First-principles data

When an O atom (bonded to 2 In and 1 Ga; 3.13 Å from the defect) at an O vacancy (charge 0; the missing O was bonded to 1 In, 1 Ga and 1 Zn; nearest metals Ga at 1.4 Å, Zn at 1.8 Å, In at 2.2 Å, Zn at 3.0 Å and In at 3.5 Å) in a-InGaZnO4 at a low density of 5.24 g/cm³ is calculated with DFT (r2SCAN) (remark: such values missed their lab check; a learned potential made the glass), the quadrupole coupling C_Q of ¹⁷O is 5.70 MHz and the field-gradient asymmetry η is 0.31.